First-principles data

Calculations on the gas-phase dissociative ionization e⁻ + SnMeF → SnF + CH3⁺ + 2 e⁻ with ωB97M-V//ωB97X-D3(BJ) (remark: not checked against measurements) yield a thermochemical threshold E_th(0 K) of 12.16 eV.

Calculations on the band of the in-plane vibration of H bonded to three Ru (the higher in wavenumber of 2 such; one mode per cell) at the reacting site after the step N2H4 → NHNH2* + H* (N2H4 dissociates at a bond to H) on Ru(0001) (clean) (1.0 nm² supercell) with r2SCAN+rVV10 (remark: such values missed their lab check in r2SCAN+rVV10; the product may have lower forms) yield a band position (harmonic approximation) of 819 1/cm and a harmonic freq. (deuterated, H → D) of 579 1/cm.

With transition-state theory on optB88-vdW//r2SCAN+rVV10, we obtain for the reaction [C2H3O]* + Ru(EtCp)2 → EtCp* + [C2H3O]Ru(EtCp)* (Ru(EtCp)2 = bis(ethylcyclopentadienyl)ruthenium) at a full inhibitor layer of acetic acid (bound by AcOH → C2H3O* + O* + ½ H2; 3.9 per nm²) on bare Mo(110) slab (1.54 nm² supercell, gas pressure 10 Pa) (remark: not checked against measurements; a product has no bond to the surface, and might desorb; an unconfirmed saddle; its electronic state is in doubt; the product can fall back, so it assumes a further step that takes 1 s; with estimated vibrations) a lg(r_net / s⁻¹) per site, competing pathways excluded, T = 150 °C of -22.5, a lg(r_net / s⁻¹) per site, competing pathways excluded, T = 250 °C of -20.9 and a lg(r_net / s⁻¹) per site, competing pathways excluded, T = 350 °C of -19.8.

With DD-RSH-CAM, we obtain for interstitial Ti in 2H-WS2 (P63/mmc) a nearest-neighbor Ti-S distance (charge state +2) of 2.49 angstrom, a nearest-neighbor Ti-S distance (charge state +1) of 2.48 angstrom and a nearest-neighbor Ti-S distance (charge state 0) of 2.47 angstrom.

Calculations on an O atom (bonded to 1 In and 3 Zn; 2.95 Å from the defect) at an O vacancy (charge +2; the missing O was bonded to 1 In, 1 Ga and 1 Zn; nearest metals Zn at 2.2 Å, In at 2.2 Å, Ga at 2.3 Å, Zn at 3.3 Å and In at 3.4 Å) in amorphous In-Ga-Zn oxide (In:Ga:Zn = 4:2:3) with r2SCAN (remark: not checked against measurements; a learned potential made the glass; without the cell's charged background, about 0.2 eV higher per unit of positive charge; with the core hole its sign may differ) yield an initial-state contribution to the O 1s binding energy shift from the average over O atoms in the defect-free film of -0.13 eV and an initial-state contribution to the O 1s binding energy shift, referenced to the same atom with no defect present of 0.02 eV.

Calculations on the reaction [C5H7O2]* + Ru(PhEt)(Et-chd) → [C5H7O2]Ru(PhEt)* + Et-chd (Ru(PhEt)(Et-chd) = (1-ethyl-1,4-cyclohexadiene)(ethylbenzene)ruthenium) at a full inhibitor layer of acetylacetone (enol) (bound by Hacac + NH2* → C5H7O2* + NH3; 3.4 per nm²), less one molecule per cell, on amorphous Si3N4 film surface with NH2 and NH site densities of 4.3 and 4.3 nm⁻², respectively (1.16 nm² supercell, gas pressure 10 Pa) with transition-state theory on HSE06-D3(BJ)//r2SCAN+rVV10 (remark: not checked against measurements; its edge-sharing tetrahedra may be unusually reactive; no saddle was found; one patch of a glass that a learned potential made; the products lie above the transition state; the slab has a lower form; with estimated vibrations) yield a lg(r_net / s⁻¹) per site, competing pathways excluded, T = 150 °C of -22.5, a lg(r_net / s⁻¹) per site, competing pathways excluded, T = 250 °C of -17.3 and a lg(r_net / s⁻¹) per site, competing pathways excluded, T = 350 °C of -13.7.

With ωB97M-V/SMD//B3LYP-D4, we obtain for the Sn–O scission reaction between HCl and a water-solvated tin silicate cluster (Sn(OH)3-OSi(OH)3) (3 additional explicit water molecules, 1 M preassociated etchant, incoming ligand binds to the metal first) (remark: this method missed its lab check; includes the metal's uptake of water; the metal may hold too few waters; forms with a further bridge, which can be much lower, were left out) a relative electronic energy of the pre-reactive complex (separated reactants set to zero) of -135.6 kJ mol⁻¹, an electronic energy of TS1 (Sn–Cl bond formation) relative to the isolated reactants of -108.5 kJ mol⁻¹, a ΔE_el(INT1, bond intact, new non-aqua ligand on the metal) vs. separated reactants of -158.2 kJ mol⁻¹, a ΔE_elec of transition state TS2 (2-fold H transfer) vs. separated reactants of -113.3 kJ mol⁻¹, an IM2 electronic energy vs. isolated reactants (non-water ligand added to metal, target bond unbroken) of -133.0 kJ mol⁻¹ and a ΔE_el of the Sn–O bond-breaking transition state TS3 vs. separated reactants of -114.4 kJ mol⁻¹.

Calculations on the Cu–Sr pair (neutral atoms, isolated) (lowest electronic state found, unrestricted calculation) with scalar-relativistic r2SCAN yield a number of excess majority-spin electrons at a distance of 0.6 Å of 3, a number of excess majority-spin electrons at a distance of 0.7 Å of 1, a number of excess majority-spin electrons at a distance of 0.8 Å of 1, a number of excess majority-spin electrons at a distance of 0.9 Å of 1, a number of excess majority-spin electrons at a distance of 1 Å of 1 and a number of excess majority-spin electrons at a distance of 1.1 Å of 1.

With CCSD(T)//PBE0-D3(BJ), we obtain for the gas-phase reaction Pb(OEt)4 → Pb(OH)(OEt)3 + C2H4 (remark: not checked against measurements) a ΔrH(298 K) of 56.4 kJ mol⁻¹.

Calculations on an O atom (neighbours Ga at 1.85 Å (which has 4 O), Ga at 1.89 Å (4 O), Ga at 1.91 Å (5 O)) in non-crystalline In–Ga–Zn oxide with [In]:[Ga]:[Zn] = 1:2:1 (defect-free, melt-quenched sample 1, broadened by 1 eV, energy scale aligned to the experimental peak of ZnO) with r2SCAN with half a core hole (remark: such values missed their lab check; a learned potential made the glass) yield a X-ray absorption onset E_onset at the O K edge (0.25 Mb criterion) of 533.36 eV, a center of mass of the O K-edge XAS spectrum between 528 and 548 eV of 539.52 eV and a photon energy at the only peak of the oxygen K-edge X-ray absorption spectrum of 538.6 eV.

Calculations on gaseous SbCl3(NH3) (name: amminetrichloroantimony) with ωB97M-V without VV10//ωB97X-D3(BJ) yield an electric dipole moment of 5.91 D.

With a collision-limit estimate on ωB97M-V//PBE0-D3(BJ) with Lindemann falloff, we obtain for the gas-phase reaction HfF4 → HfF3 + F (remark: not checked against measurements) a log10(k_max / s⁻¹) at 300 °C in 100 Pa N2, with k_max an upper bound on the rate constant of -43.1.